Simulation summary

| compound | case | theory | remark | log10 of the ratio of the uptake rate on Ru(0001) to that on ZrO2 at 150 °C | log10 of the ratio of the uptake rate on Ru(0001) to that on ZrO2 at 250 °C |
|---|---|---|---|---|---|
| bare Ru(0001) against ZrO2(-111) (monoclinic, hydroxylated, 4.5 bridging OH per nm²) | initial uptake of bis(ethylcyclopentadienyl)ruthenium after the inhibitor butylphosphonic acid (100 Pa; a layer with a one-molecule gap in each cell wherever it stays), precursor pressure at the surface 10 Pa | transition-state theory on rev-vdW-DF2//r2SCAN+rVV10 (no better than guessing on published processes) | this method missed its lab check on sticking probabilities; first steps on ideal surfaces, not a film's selectivity; this approach missed its lab check on selectivity; uptake on Ru(0001) is rough; uptake on ZrO2 is rough | 7.7 | 6.3 |